Computed values

crystal; symmetry; case; functional; remark; average electron effective mass [m₀]
SrMoTeO6; P312; on the lattice of SrMnTeO6; MS-PBEl; -; 2.62
AgSc3As2Te2; P-4m2; -; optPBE-vdW; doubtful; 1.65
Pb4AtI7; Cm; -; LDA; -; 0.26
trisodium phosphate; I-42m; -; AM05; -; 0.50
CdZnHfSe4; I-4; -; r2SCAN; -; 0.54
Cs2GeCl2At2; I4/mmm; -; TASK; -; 0.34
YVO4; I41/amd; +2% biaxial strain in the (100) plane, other dimensions held; HSE06; -; 1.11
C14H12N2S4; P-1; at 2 GPa; LDA; doubtful; 1.95
NaCuCdS2; P3m1; at 3 GPa; PBEsol; doubtful: the gap is so narrow that the bands may be inverted; 0.12
Cd3ZnHg2O6; C2/c; -; r2SCAN; -; 0.55
C20H16Br2; P-1; -; HSE06+D3; -; 1.58
monoclinic AlNbO4; C2/m; +1.5% uniaxial strain along [010]; r2SCAN; doubtful; 1.34
AlBNP; C2/m; -; HSE06; -; 0.56
InAl2B2Sb4P; Imm2; on the lattice of InAl2B2Sb4As; PBEsol; doubtful; 0.19
CaZnCdWO6; R3; -; r2SCAN; -; 1.65
La3TiO4Cl5; Pnma; -1% biaxial strain in the (100) plane; r2SCAN; -; 2.33